Simulation summary

Pm-3m YPd3(111) grown on Fm-3m Mg2Ge(111) was studied in r²SCAN+rVV10 (remark: this method failed a lab check: work of separation), where its work of interfacial separation equals 1.73 J/m².
Within r²SCAN+rVV10, Im-3m Nb(110) grown on Pnma TaVO5(100) (remark: this method failed a lab check: work of separation) is found to have a work of interfacial separation of 2.46 J/m².
P4_2/mnm TaO2(100) grown on R-3 ZnTiO3(0001) was studied in r²SCAN+rVV10 (remark: this method failed a lab check: work of separation), where its work of interfacial separation equals 0.808 J/m².
Fm-3m TiN(100) grown on Fm-3m NaBr(100), coincidence cell 2 was studied in r²SCAN+rVV10 (remark: this method failed a lab check: work of separation), where its work of interfacial separation equals 0.353 J/m².